Computed values

* IrAl (space group Pm3̄m), free-standing (110) slab, 0.85 nm thick,, 4 atomic layers, 300 K, current along [1-10]: PBEsol on rescaled r2SCAN geometries (remark: not checked against measurements) ballistic conductance per unit width at E − E_F = -0.2 eV 7.44 G₀/nm, ballistic conductance per unit width at E − E_F = -0.1 eV 6.87 G₀/nm, ballistic conductance per unit width at E − E_F = +0.1 eV 6.13 G₀/nm, ballistic conductance per unit width at E − E_F = +0.2 eV 5.64 G₀/nm
* Au (space group Fm-3m), free-standing 1.17 nm thick (110) film, 8 atomic layers, 300 K, current along [001]: RPBE on rescaled r2SCAN geometries (remark: not checked against measurements) ballistic conductance per unit width at E − E_F = -0.2 eV 10.9 G₀/nm, ballistic conductance per unit width at E − E_F = -0.1 eV 10.9 G₀/nm, ballistic conductance per unit width at E − E_F = +0.1 eV 10.7 G₀/nm, ballistic conductance per unit width at E − E_F = +0.2 eV 10.9 G₀/nm
* tungsten silicide (WSi₂) (space group I4/mmm), free-standing (110) slab, 1.14 nm thick,, 5 atomic layers, 300 K, current along [1-10]: r2SCAN (remark: not checked against measurements) ballistic conductance per unit width at E − E_F = -0.2 eV 7.58 G₀/nm, ballistic conductance per unit width at E − E_F = -0.1 eV 6.54 G₀/nm, ballistic conductance per unit width at E − E_F = +0.1 eV 6.40 G₀/nm, ballistic conductance per unit width at E − E_F = +0.2 eV 7.03 G₀/nm
* dimolybdenum nitride (Mo₂N) (space group I4₁/amd), free-standing (100) slab, 0.43 nm thick,, 2 atomic layers, 300 K, current along [001]: PBEsol + non-self-consistent spin-orbit coupling on rescaled r2SCAN geometries (remark: not checked against measurements) ballistic conductance per unit width at E − E_F = -0.2 eV 3.81 G₀/nm, ballistic conductance per unit width at E − E_F = -0.1 eV 4.52 G₀/nm, ballistic conductance per unit width at E − E_F = +0.1 eV 4.75 G₀/nm, ballistic conductance per unit width at E − E_F = +0.2 eV 4.61 G₀/nm
* rhodium aluminide (RhAl) (space group Pm3̄m), free-standing (111) slab, 1.12 nm thick,, 13 atomic layers, both faces Al-terminated, 300 K, current along [10-1]: r2SCAN (remark: not checked against measurements) ballistic conductance per unit width 8.37 G₀/nm, ballistic conductance per unit cross-sectional area 0.580 ×10¹⁵ S/m², per-area ballistic conductance ratio (G/A)/(G/A)_bulk 1.41, bulk-normalized conductivity (CRTA, same τ as bulk) 0.953
* cobalt metal (Co) (space group P6₃/mmc), free-standing (101̄0) slab, 1.06 nm thick,, 10 atomic layers, both faces Co-terminated and cut 0.71 Å above the next layer, 300 K, current along [1-210]: RPBE on rescaled PBEsol geometries (remark: not checked against measurements) ballistic conductance per unit width 16.3 G₀/nm, ballistic conductance per unit cross-sectional area 1.16 ×10¹⁵ S/m², per-area ballistic conductance ratio (G/A)/(G/A)_bulk 1.09, bulk-normalized conductivity (CRTA, same τ as bulk) 1.11, G↑/(G↑ + G↓) in the ballistic limit (↑ = majority spin) 46 %
* Ru (space group P63/mmc), free-standing 1.07 nm thick (0001) film, 5 atomic layers, 300 K, current along [11-20]: PBEsol + non-self-consistent spin-orbit coupling on rescaled r2SCAN geometries (remark: not checked against measurements) ballistic conductance per unit width 24.5 G₀/nm, ballistic conductance per unit cross-sectional area 1.79 ×10¹⁵ S/m², per-area ballistic conductance ratio (G/A)/(G/A)_bulk 1.23, bulk-normalized conductivity (CRTA, same τ as bulk) 1.02
* elemental rhodium (Rh) (space group Fm3̄m), free-standing (111) slab, 1.32 nm thick,, 6 atomic layers, 300 K, current along [10-1]: PBEsol + non-self-consistent spin-orbit coupling on rescaled r2SCAN geometries (remark: not checked against measurements; functionals differ widely on its moments) ballistic conductance per unit width 31.8 G₀/nm, ballistic conductance per unit cross-sectional area 1.88 ×10¹⁵ S/m², per-area ballistic conductance ratio (G/A)/(G/A)_bulk 0.823, bulk-normalized conductivity (CRTA, same τ as bulk) 0.635
* TiN (space group Fm-3m), free-standing 2.96 nm thick (100) film, 14 atomic layers, 300 K, current along [001]: PBEsol on rescaled r2SCAN geometries (remark: not checked against measurements) ballistic conductance per unit width 41.9 G₀/nm, ballistic conductance per unit cross-sectional area 1.10 ×10¹⁵ S/m², per-area ballistic conductance ratio (G/A)/(G/A)_bulk 0.974, bulk-normalized conductivity (CRTA, same τ as bulk) 0.916
* iridium monosilicide (IrSi) (space group Pnma), free-standing (100) slab, 0.55 nm thick,, 6 atomic layers, both faces Si-terminated and cut 1.00 Å above the next Ir layer, 300 K, current along [001]: r2SCAN (remark: not checked against measurements) ballistic conductance per unit width at E − E_F = -0.2 eV 5.75 G₀/nm, ballistic conductance per unit width at E − E_F = -0.1 eV 4.11 G₀/nm, ballistic conductance per unit width at E − E_F = +0.1 eV 3.81 G₀/nm, ballistic conductance per unit width at E − E_F = +0.2 eV 5.88 G₀/nm
* nickel monoaluminide (NiAl) (space group Pm3̄m), free-standing (110) slab, 4.05 nm thick,, 20 atomic layers, 300 K, current along [1-10]: PBEsol on rescaled r2SCAN geometries (remark: not checked against measurements) ballistic conductance per unit width at E − E_F = -0.2 eV 48.1 G₀/nm, ballistic conductance per unit width at E − E_F = -0.1 eV 46.6 G₀/nm, ballistic conductance per unit width at E − E_F = +0.1 eV 46.8 G₀/nm, ballistic conductance per unit width at E − E_F = +0.2 eV 46.4 G₀/nm
* copper dialuminide (CuAl₂) (space group I4/mcm), free-standing (110) slab, 2.83 nm thick,, 27 atomic layers, both faces Al-terminated and cut 0.77 Å above the next Cu layer, 300 K, current along [001]: RPBE on rescaled r2SCAN geometries (remark: not checked against measurements) ballistic conductance per unit width at E − E_F = -0.2 eV 34.4 G₀/nm, ballistic conductance per unit width at E − E_F = -0.1 eV 36.3 G₀/nm, ballistic conductance per unit width at E − E_F = +0.1 eV 36.2 G₀/nm, ballistic conductance per unit width at E − E_F = +0.2 eV 35.0 G₀/nm
* iridium (Ir) (space group Fm3̄m), free-standing (111) slab, 0.67 nm thick,, 3 atomic layers, with 7.8 F atoms/nm² adsorbed in an ordered layer on the top face, 300 K, current along [1-21]: PBEsol on rescaled r2SCAN geometries (remark: not checked against measurements) ballistic conductance per unit width at E − E_F = -0.2 eV 14.8 G₀/nm, ballistic conductance per unit width at E − E_F = -0.1 eV 14.7 G₀/nm, ballistic conductance per unit width at E − E_F = +0.1 eV 14.8 G₀/nm, ballistic conductance per unit width at E − E_F = +0.2 eV 14.9 G₀/nm
* ruthenium monoaluminide (RuAl) (space group Pm3̄m), free-standing (111) slab, 0.43 nm thick,, 5 atomic layers, both faces Al-terminated, 300 K, current along [1-21]: r2SCAN (remark: not checked against measurements; magnetic here, unlike the bulk, perhaps spuriously; functionals differ widely on its moments) ballistic conductance per unit width at E − E_F = -0.2 eV 4.64 G₀/nm, ballistic conductance per unit width at E − E_F = -0.1 eV 4.62 G₀/nm, ballistic conductance per unit width at E − E_F = +0.1 eV 4.78 G₀/nm, ballistic conductance per unit width at E − E_F = +0.2 eV 4.35 G₀/nm
* platinum (Pt) (space group Fm3̄m), free-standing (111) slab, 0.9 nm thick,, 4 atomic layers, 300 K, current along [10-1]: PBEsol (remark: not checked against measurements) ballistic conductance per unit width at E − E_F = -0.2 eV 21.8 G₀/nm, ballistic conductance per unit width at E − E_F = -0.1 eV 21.5 G₀/nm, ballistic conductance per unit width at E − E_F = +0.1 eV 18.6 G₀/nm, ballistic conductance per unit width at E − E_F = +0.2 eV 17.2 G₀/nm
* tungsten monocarbide (WC) (space group P6̄m2), free-standing (0001) slab, 2.98 nm thick,, 21 atomic layers, both faces W-terminated, 300 K, current along [11-20]: r2SCAN (remark: not checked against measurements) ballistic conductance per unit width at E − E_F = -0.2 eV 14.9 G₀/nm, ballistic conductance per unit width at E − E_F = -0.1 eV 13.5 G₀/nm, ballistic conductance per unit width at E − E_F = +0.1 eV 9.78 G₀/nm, ballistic conductance per unit width at E − E_F = +0.2 eV 8.88 G₀/nm